| formula | space group | case | theory | result |
|---|---|---|---|---|
| IrSTe | #8 | - | GGA-PBEsol | volume 20 Å³/atom |
| MoSe<sub>4</sub>Sn | - | two-dimensional (2D) nanosheet | GGA-PBEsol | work function 5.2 eV |